Computed values

HSE06 hybrid DFT predicts that neutral antisite Fe on the La sublattice in sodium lanthanum iron oxide NaLa2FeO6 (space group R-3, #148) (30 atoms per supercell, pure elements as reference) (remark: doubtful: it includes the strain energy of another functional's geometry) has a formation enthalpy of 6.09 eV.

r2SCAN+rVV10 gives a neutral N monovacancy (site 4 of 5) in C3N5Zr8 (space group Cm, #8) (48 atoms per supercell, pure elements as reference) a formation enthalpy of 3.48 eV.

HSE06+D3(BJ) predicts that a neutral Mo monovacancy (site 2 of 3) in Mo3SSe7Ta (space group P3m1, #156) (36 atoms per supercell, pure elements as reference) (remark: doubtful: it includes the strain energy of another functional's geometry) has a formation enthalpy of 6.64 eV.

r2SCAN meta-GGA predicts that a neutral Al vacancy (next to 5 Al, 4 Rh, 4 Ru and 1 Ta) in TaRu2RhAl2 (space group P4mm) (48-atom cell, from the pure elements) (remark: doubtful) has a formation enthalpy of 3.91 eV.